Calculations on a Ga atom (bonded to 4 O and 1 H; to 4 O without the defect; 1.98 Å from the defect) at an O vacancy holding one H (charge +1; as H on metal; the missing O was bonded to 3 Ga; nearest metals Ga at 1.8 Å, Ga at 2.2 Å, Ga at 2.4 Å, Ga at 3.3 Å and Ga at 3.5 Å) in amorphous Ga-Zn oxide (Ga:Zn = 5:1) with DFT (r2SCAN) (remark: not checked against measurements; a learned potential made the glass; without the cell's charged background, about 0.2 eV higher per unit of positive charge; with the core hole its sign may differ) yield an initial-state Ga 1s core-level shift (CLS) from the mean Ga binding energy in the defect-free film of 0.56 eV and an initial-state gallium 1s core-electron binding energy minus that of the same atom without the defect of 0.47 eV.

With DFT (r2SCAN), we obtain for a Ga atom (with a share of the trapped electrons; neighbours O at 1.81, 1.84, 1.84 and 1.93 Å; nearest metal In at 3.00 Å; 2.29 Å from the defect) at an O vacancy (charge 0; the missing O was bonded to 1 In, 1 Ga and 2 Zn; nearest metals In at 1.6 Å, Zn at 1.8 Å, Ga at 2.3 Å, Zn at 2.8 Å and Ga at 3.4 Å) in amorphous InGaZnO<sub>4</sub> quenched at 270 K/ps (remark: not checked against measurements; a learned potential made the glass; with the core hole its sign may differ) an initial-state Ga 1s core-level shift (CLS) from the mean Ga binding energy in the defect-free film of 0.08 eV and an initial-state gallium 1s core-electron binding energy minus that of the same atom without the defect of 0.32 eV.

Calculations on a Ga atom (bonded to 4 O and 1 H; to 5 O without the defect; 1.97 Å from the defect) at an O vacancy holding two H (charge 0; as two H on metals; the missing O was bonded to 4 Ga; nearest metals Ga at 1.8 Å, Ga at 2.1 Å, Ga at 2.2 Å, Ga at 2.3 Å and Ga at 3.2 Å) in Ga<sub>2</sub>O<sub>3</sub> in the amorphous state with DFT (r2SCAN) (remark: not checked against measurements; a learned potential made the glass; with the core hole its sign may differ) yield an initial-state Ga 1s core-level shift (CLS) from the mean Ga binding energy in the defect-free film of 0.28 eV and an initial-state gallium 1s core-electron binding energy minus that of the same atom without the defect of 0.35 eV.

Calculations on a Ga atom (bonded to 4 O; 2.74 Å from the defect) at an O vacancy holding one H (charge -1; as H on metal; the missing O was bonded to 1 Ga and 2 Zn; nearest metals Zn at 1.6 Å, Zn at 1.7 Å, Zn at 2.1 Å, Zn at 2.2 Å and Zn at 3.3 Å) in amorphous multicomponent oxide with In, Ga and Zn cations in a mole ratio of 1:1:4 with DFT (r2SCAN) (remark: not checked against measurements; a learned potential made the glass; it may ionize in a larger cell; metals trap two of the electrons, and in HSE06 such forms are almost never as stable as charge +1; includes a lasting rearrangement of the glass; without the cell's charged background, about 0.2 eV higher per unit of positive charge; with the core hole its sign may differ) yield an initial-state Ga 1s core-level shift (CLS) from the mean Ga binding energy in the defect-free film of -0.07 eV and an initial-state gallium 1s core-electron binding energy minus that of the same atom without the defect of -0.14 eV.

With DFT (r2SCAN), we obtain for a Ga atom (bonded to 4 O; 3.97 Å from the defect) at interstitial H (charge +1; as a hydroxyl; nearest metals Ga at 2.3 Å, Ga at 2.3 Å, Ga at 2.5 Å, Ga at 2.9 Å and In at 3.2 Å) in amorphous indium-gallium oxide (1:1 In:Ga) (remark: not checked against measurements; a learned potential made the glass; without the cell's charged background, about 0.2 eV higher per unit of positive charge; with the core hole its sign may differ) an initial-state Ga 1s core-level shift (CLS) from the mean Ga binding energy in the defect-free film of -0.18 eV and an initial-state gallium 1s core-electron binding energy minus that of the same atom without the defect of -0.08 eV.

Calculations on a Ga atom (bonded to 5 O; to 4 O without the defect; 2.33 Å from the defect) at interstitial H (charge -1; as a hydroxyl; nearest metals Ga at 2.3 Å, In at 2.4 Å, Ga at 2.6 Å, Zn at 2.6 Å and In at 2.6 Å) in amorphous multicomponent oxide with In, Ga and Zn cations in a mole ratio of 1:2:1 with DFT (r2SCAN) (remark: not checked against measurements; a learned potential made the glass; metals trap two of the electrons, and in HSE06 such forms are almost never as stable as charge +1; includes a lasting rearrangement of the glass; without the cell's charged background, about 0.2 eV higher per unit of positive charge; with the core hole its sign may differ) yield an initial-state Ga 1s core-level shift (CLS) from the mean Ga binding energy in the defect-free film of 0.08 eV and an initial-state gallium 1s core-electron binding energy minus that of the same atom without the defect of -0.08 eV.

Calculations on a Ga atom (bonded to 5 O; 3.78 Å from the defect) at an O vacancy (charge 0; the missing O was bonded to 2 In and 1 Ga; nearest metals Ga at 1.6 Å, In at 1.8 Å, In at 1.9 Å, In at 3.1 Å and Ga at 3.3 Å) in amorphous multicomponent oxide with In, Ga and Zn cations in a mole ratio of 4:2:3 with DFT (r2SCAN) (remark: not checked against measurements; a learned potential made the glass; with the core hole its sign may differ) yield an initial-state Ga 1s core-level shift (CLS) from the mean Ga binding energy in the defect-free film of -0.16 eV and an initial-state gallium 1s core-electron binding energy minus that of the same atom without the defect of 0.11 eV.

Calculations on a Ga atom (neighbours O at 1.80, 1.88, 1.88 and 1.90 Å; nearest metal Zn at 3.04 Å) in amorphous gallium-zinc oxide (2:1 Ga:Zn) (non-defective cell, melt-quench realization 2) with DFT (r2SCAN) (remark: not checked against measurements; a learned potential made the glass) yield an initial-state Ga 1s core-level shift (CLS) from the mean Ga binding energy in the defect-free film of -0.18 eV.